{"formula": "ordered Ge1.5Si1.5N4", "sg": "R3, No. 146", "xc": "PW91", "theoretical widest gap near the Fermi level [eV]": 3.099, "theoretical gap between filled and empty levels [eV]": 3.099}
{"formula": "ordered Sn0.5Ge0.25Si0.25", "sg": "P3m1, No. 156", "case": "neutral Si vacancy defect (VSi) (next to 1 Ge and 3 Sn), 32-atom cell, from the pure elements", "xc": "PET-OMat-S (machine-learned potential)", "defect formation energy [eV]": 1.18}